## KHg2-type SrAl₂
r2SCAN results
ρ: 3.12 g/cm³
signed distance to the hull of all other phases (positive above): -9 meV atom⁻¹
cohesion energy: 3.29 eV atom⁻¹
DOS at the Fermi level: 0.17 per eV per atom
measured: density = 3.12 g/cm³ (orthorhombic)

## Hg knocked out of InAs at −2% strain
PBEsol with the dimer method results
barrier to recombination: 0.298 eV